{"formula": "PZT 40/60", "sg": "Pmm2", "xc": "r2SCAN with spin–orbit coupling", "valence-band spin splitting [meV]": 12, "VB spin-splitting coefficient α [eV Å]": 0.39, "spin splitting of the conduction band [meV]": 56}
{"formula": "I1 O6 Sr1 Tl1", "sg": "P312", "xc": "r2SCAN with spin–orbit coupling", "valence-band spin splitting [meV]": 24, "spin splitting of the conduction band [meV]": 0.00}